DFT results

H2 adsorbed on Si(100)-(2×1), with one F on each dimer atom, coverage 0.85 per nm², intact / r2SCAN+rVV10 / slab deformation energy 0.00 eV / ΔE_def of the adsorbate 0.00 eV / interaction energy of the strained adsorbate and surface in the distortion/interaction analysis -0.08 eV / nonlocal dispersion contribution to the adsorption energy -0.05 eV / ΔE_ZPE on adsorption 0.05 eV / highest-frequency harmonic mode of the adsorbate 4390 cm⁻¹
AlMe3/Ge(110):H with one H on every top Ge atom, molecular adsorption, coverage 0.74 nm⁻² / r2SCAN+rVV10 / slab deformation energy 0.02 eV / ΔE_def of the adsorbate 0.07 eV / interaction energy of the strained adsorbate and surface in the distortion/interaction analysis -0.57 eV / nonlocal dispersion contribution to the adsorption energy -0.26 eV
SiH3 adsorbed on bare CoSi2(111), ending in a Si-Co-Si trilayer, coverage 0.91 per nm², intact / r2SCAN+rVV10 / slab deformation energy 0.13 eV / ΔE_def of the adsorbate 0.67 eV / interaction energy of the strained adsorbate and surface in the distortion/interaction analysis -3.60 eV / nonlocal dispersion contribution to the adsorption energy -0.22 eV / ΔE_ZPE on adsorption 0.08 eV / highest-frequency harmonic mode of the adsorbate 2187 cm⁻¹
Si(OEt)4 adsorbed on hydroxylated monoclinic HfO2(-111), with 2.3 terminal OH and 2.3 bridging OH per nm², coverage 0.76 per nm², intact / r2SCAN+rVV10 / slab deformation energy 1.96 eV / ΔE_def of the adsorbate 4.31 eV / interaction energy of the strained adsorbate and surface in the distortion/interaction analysis -8.90 eV / nonlocal dispersion contribution to the adsorption energy -0.98 eV
Zr(NEtMe)4 adsorbed on hydroxylated hexagonal La2O3(0001), with 10.0 OH per nm², molecular adsorption, coverage 0.83 nm⁻² / r2SCAN+rVV10 (remark: one of several forms of this termination; the surface is metastable, as it has a lower form; a bond of the surface opens) / slab deformation energy 1.35 eV / ΔE_def of the adsorbate 2.19 eV / interaction energy of the strained adsorbate and surface in the distortion/interaction analysis -5.41 eV / nonlocal dispersion contribution to the adsorption energy -1.09 eV
CF₄ on fluorinated alpha-Al₂O₃(0001) with 15.3 bridge-bonded F per nm², molecular adsorption, coverage 0.73 nm⁻² / r2SCAN+rVV10 / slab deformation energy 0.00 eV / ΔE_def of the adsorbate 0.00 eV / interaction energy of the strained adsorbate and surface in the distortion/interaction analysis -0.21 eV / nonlocal dispersion contribution to the adsorption energy -0.15 eV / ΔE_ZPE on adsorption 0.01 eV / highest-frequency harmonic mode of the adsorbate 1239 cm⁻¹
HfCl₄ adsorbed on α-cristobalite SiO₂(101) with 4.9 Cl per nm², molecular adsorption, coverage 0.61 nm⁻² / r2SCAN+rVV10 / slab deformation energy 0.04 eV / ΔE_def of the adsorbate 0.10 eV / interaction energy of the strained adsorbate and surface in the distortion/interaction analysis -0.51 eV / nonlocal dispersion contribution to the adsorption energy -0.33 eV / ΔE_ZPE on adsorption 0.01 eV / highest-frequency harmonic mode of the adsorbate 390 cm⁻¹
HBr adsorbed on a free monolayer of h-BN, coverage 0.74 per nm², intact / r2SCAN+rVV10 / slab deformation energy 0.01 eV / ΔE_def of the adsorbate 0.00 eV / interaction energy of the strained adsorbate and surface in the distortion/interaction analysis -0.21 eV / nonlocal dispersion contribution to the adsorption energy -0.09 eV / ΔE_ZPE on adsorption 0.03 eV / highest-frequency harmonic mode of the adsorbate 2434 cm⁻¹
Zr(NEtMe)4 adsorbed on bare Mo(110), molecular adsorption, coverage 0.65 nm⁻² / r2SCAN+rVV10 / slab deformation energy 0.39 eV / ΔE_def of the adsorbate 1.63 eV / interaction energy of the strained adsorbate and surface in the distortion/interaction analysis -5.88 eV / nonlocal dispersion contribution to the adsorption energy -1.58 eV
adsorbed Cl₂ on the O-terminated TiN(111) surface, where O fully occupies the next N layer and every third O carries one H, molecular adsorption, coverage 1.08 nm⁻² / r2SCAN+rVV10 (remark: an idealized termination; at best metastable, as a reacted form is lower in r2SCAN+rVV10) / slab deformation energy 0.02 eV / ΔE_def of the adsorbate 0.06 eV / interaction energy of the strained adsorbate and surface in the distortion/interaction analysis -0.57 eV / nonlocal dispersion contribution to the adsorption energy -0.15 eV / ΔE_ZPE on adsorption 0.01 eV / highest-frequency harmonic mode of the adsorbate 392 cm⁻¹
Hf(NMe2)4 adsorbed on hydroxylated wurtzite ZnO(10-10), with 3.0 terminal OH, 3.0 bridging OH and 3.0 H2O per nm², molecular adsorption, coverage 0.75 nm⁻² / r2SCAN+rVV10 (remark: at best metastable, as a reacted form is lower in r2SCAN+rVV10) / slab deformation energy 1.17 eV / ΔE_def of the adsorbate 0.83 eV / interaction energy of the strained adsorbate and surface in the distortion/interaction analysis -3.61 eV / nonlocal dispersion contribution to the adsorption energy -0.84 eV
Cl₂/β-Si₃N₄(0001) adsorption system with site densities of 6.0 per nm² for OH and 6.0 per nm² for NH, molecular adsorption, coverage 0.67 nm⁻² / r2SCAN+rVV10 (remark: the surface is metastable, as it has a lower form) / slab deformation energy 0.02 eV / ΔE_def of the adsorbate 0.00 eV / interaction energy of the strained adsorbate and surface in the distortion/interaction analysis -0.40 eV / nonlocal dispersion contribution to the adsorption energy -0.19 eV / ΔE_ZPE on adsorption 0.02 eV / highest-frequency harmonic mode of the adsorbate 529 cm⁻¹
acetic acid adsorbed on W(110), with half a layer of O in threefold hollows (2×1), coverage 0.88 per nm², intact / r2SCAN+rVV10 / slab deformation energy 0.14 eV / ΔE_def of the adsorbate 0.31 eV / interaction energy of the strained adsorbate and surface in the distortion/interaction analysis -1.79 eV / nonlocal dispersion contribution to the adsorption energy -0.37 eV
HfCp(NMe2)3 adsorbed on bare NiSi(010), in the setting Pnma, whose b is the shortest axis, molecular adsorption, coverage 0.44 nm⁻² / r2SCAN+rVV10 (remark: the thin slab distorts; the surface is metastable, as it has a lower form) / slab deformation energy 0.57 eV / ΔE_def of the adsorbate 1.34 eV / interaction energy of the strained adsorbate and surface in the distortion/interaction analysis -4.30 eV / nonlocal dispersion contribution to the adsorption energy -1.12 eV
Co(CO)3(NO) adsorbed on Ru(0001), with a full layer of H in fcc hollows, coverage 0.99 per nm², intact / r2SCAN+rVV10 (remark: at best metastable, as a reacted form is lower in r2SCAN+rVV10) / slab deformation energy 0.00 eV / ΔE_def of the adsorbate 0.00 eV / interaction energy of the strained adsorbate and surface in the distortion/interaction analysis -0.49 eV / nonlocal dispersion contribution to the adsorption energy -0.39 eV
SiH2(NHtBu)2 adsorbed on a free monolayer of MoS2, molecular adsorption, coverage 0.72 nm⁻² / r2SCAN+rVV10 / slab deformation energy 0.00 eV / ΔE_def of the adsorbate 0.02 eV / interaction energy of the strained adsorbate and surface in the distortion/interaction analysis -0.66 eV / nonlocal dispersion contribution to the adsorption energy -0.53 eV
HBr/GaN(101̄0) adsorption system with a bare substrate, molecular adsorption, coverage 1.01 nm⁻² / r2SCAN+rVV10 (remark: at best metastable, as a reacted form is lower in r2SCAN+rVV10) / slab deformation energy 0.04 eV / ΔE_def of the adsorbate 0.00 eV / interaction energy of the strained adsorbate and surface in the distortion/interaction analysis -0.68 eV / nonlocal dispersion contribution to the adsorption energy -0.18 eV / ΔE_ZPE on adsorption 0.05 eV / highest-frequency harmonic mode of the adsorbate 2489 cm⁻¹
GeH₄ adsorbed on bare bixbyite-structured In₂O₃(111), molecular adsorption, coverage 0.56 nm⁻² / r2SCAN+rVV10 (remark: at best metastable, as a reacted form is lower in r2SCAN+rVV10) / slab deformation energy 0.01 eV / ΔE_def of the adsorbate 0.00 eV / interaction energy of the strained adsorbate and surface in the distortion/interaction analysis -0.48 eV / nonlocal dispersion contribution to the adsorption energy -0.21 eV / ΔE_ZPE on adsorption 0.03 eV / highest-frequency harmonic mode of the adsorbate 2193 cm⁻¹
ZnEt2 adsorbed on bare anatase TiO2(101), molecular adsorption, coverage 0.52 nm⁻² / r2SCAN+rVV10 / slab deformation energy 0.26 eV / ΔE_def of the adsorbate 0.42 eV / interaction energy of the strained adsorbate and surface in the distortion/interaction analysis -1.70 eV / nonlocal dispersion contribution to the adsorption energy -0.45 eV
H₂S at the θ-TaN(0001) surface, fully NH-terminated on the next N sites, molecular adsorption, coverage 1.12 nm⁻² / r2SCAN+rVV10 (remark: an idealized termination) / slab deformation energy 0.03 eV / ΔE_def of the adsorbate 0.00 eV / interaction energy of the strained adsorbate and surface in the distortion/interaction analysis -0.29 eV / nonlocal dispersion contribution to the adsorption energy -0.15 eV / ΔE_ZPE on adsorption 0.04 eV / highest-frequency harmonic mode of the adsorbate 2695 cm⁻¹
Ru(EtCp)2 adsorbed on bare monoclinic ZrO2(-111), molecular adsorption, coverage 0.75 nm⁻² / r2SCAN+rVV10 / slab deformation energy 0.15 eV / ΔE_def of the adsorbate 0.10 eV / interaction energy of the strained adsorbate and surface in the distortion/interaction analysis -1.47 eV / nonlocal dispersion contribution to the adsorption energy -0.72 eV
atomic O adsorbed on a free monolayer of WSe2, coverage 0.66 per nm² / r2SCAN+rVV10 / slab deformation energy 0.83 eV / interaction energy of the strained adsorbate and surface in the distortion/interaction analysis -3.99 eV / nonlocal dispersion contribution to the adsorption energy -0.15 eV / ΔE_ZPE on adsorption 0.11 eV / highest-frequency harmonic mode of the adsorbate 721 cm⁻¹
Si₂H₆ on clean Si₀.₅Ge₀.₅(100), p(2×2) reconstruction with asymmetric (buckled) dimers, molecular adsorption, coverage 0.82 nm⁻² / r2SCAN+rVV10 (remark: one random arrangement of the alloy; at best metastable, as a reacted form is lower in r2SCAN+rVV10) / slab deformation energy 0.08 eV / ΔE_def of the adsorbate 0.10 eV / interaction energy of the strained adsorbate and surface in the distortion/interaction analysis -0.81 eV / nonlocal dispersion contribution to the adsorption energy -0.28 eV
C2H6 adsorbed on Ir(111), with a quarter layer of O in fcc hollows (2×2), coverage 0.98 per nm², intact / r2SCAN+rVV10 / slab deformation energy 0.01 eV / ΔE_def of the adsorbate 0.05 eV / interaction energy of the strained adsorbate and surface in the distortion/interaction analysis -0.53 eV / nonlocal dispersion contribution to the adsorption energy -0.27 eV